We ran LDA on MgCaAsBr (Pmm2) (P = 3 GPa) and found that its calculated energy gap is 0.00 eV.
When Pb2HfTiO6 (I4mm) (at 7.5 GPa) is calculated with PBEsol, the calculated minimum direct band gap is 2.578 eV.
When AlInGaN3 (Imm2) is calculated with PBEsol, the direction-averaged hole mass m_h (harmonic mean) is 0.559 m0.
When rock-salt potassium hydride is calculated with PBEsol (remark: doubtful; without LO-TO splitting), the highest phonon wavenumber at q = 0 (without LO–TO splitting) is 470 cm^-1.
When a two-dimensional crystal of AlCl3 (aluminum trichloride) is calculated with PW91, the softest optical mode frequency at q = 0 (negative if unstable) is 106.7 cm^-1.
When FeRuNb2 (P4/mmm) is calculated with PBE, the magnetization M is 0.37 Bohr magnetons per atom.
We ran PBE+D3 on BaO6BrCl (Cc) (+2.4% (010) biaxial strain) (remark: doubtful) and found that its effective mass of electrons is 1.73 m0.
We ran MACE-MPA-0 (machine-learned potential) on Ge5Si (P-62m) and found that its softest optical mode frequency at q = 0 (negative if unstable) is 77.08 cm^-1.
We ran PBE on CoFeNbSi (F-43m) (uniaxial [110] strain of +1.5%) and found that its magnetization M is 0.49 Bohr magnetons per atom.
When Sc2F3Br3 (R3) is calculated with vdW-DF-cx (remark: without LO-TO splitting), the highest phonon wavenumber at q = 0 (without LO–TO splitting) is 402 cm^-1.
When Pb3HfNb2O9 (Cmmm) is calculated with SCAN (remark: doubtful: it includes the strain energy of another functional's geometry), the formation energy is -2.34 eV/atom.
When rutile titanium(IV) oxide (P42/mnm) (+1.5% (001) biaxial strain) is calculated with HSEsol, the calculated energy gap is 3.36 eV. In experiments on unstrained TiO2 (rutile, P42/mnm), the band gap is 3.05 eV (298 K).